Calculated properties

- hafnium(IV) oxide (space group Pca21), Ti–Zr defect pair (Ti_Hf–Zr_Hf), charge -2, spin 1, about C1 symmetry: DFT-HSE06 (remark: the electron may be partly the host's own) N↑ − N↓ summed over all Hf atoms 0.08 electrons, N↑ − N↓ summed over all O atoms 0.25 electrons, N↑ − N↓ summed over all Ti atoms 1.66 electrons, N↑ − N↓ summed over all Zr atoms 0.01 electrons
- hafnium(IV) silicate (space group I41/amd), Ti–vacancy defect pair (Ti_Hf–V_Hf), charge -1, spin 1/2, about C1 symmetry: PBEsol on HSE06 geometries (remark: this charge is never the stable one) N↑ − N↓ summed over all Hf atoms -0.01 electrons, N↑ − N↓ summed over all O atoms 1.01 electrons, N↑ − N↓ summed over all Si atoms -0.01 electrons, N↑ − N↓ summed over all Ti atoms 0.00 electrons
- HfZrO4 (space group Pc), Sc on Hf's site next to Ta on Hf's site, polar orthorhombic phase, Hf and Zr in alternate (001) planes, charge +1, spin 1/2, about C1 symmetry: DD-PBE0 on HSE06 geometries N↑ − N↓ summed over all Hf atoms -0.01 electrons, N↑ − N↓ summed over all O atoms 1.04 electrons, N↑ − N↓ summed over all Sc atoms -0.01 electrons, N↑ − N↓ summed over all Ta atoms 0.00 electrons, N↑ − N↓ summed over all Zr atoms -0.02 electrons
- beta-trisilicon tetranitride (space group P63/m), Hf–O defect pair (Hf_Si–O_i), charge -1, spin 1/2, about C1 symmetry: r²SCAN on HSE06 geometries (remark: this charge is never the stable one) N↑ − N↓ summed over all Hf atoms -0.01 electrons, N↑ − N↓ summed over all N atoms 0.55 electrons, N↑ − N↓ summed over all O atoms 0.47 electrons, N↑ − N↓ summed over all Si atoms 0.00 electrons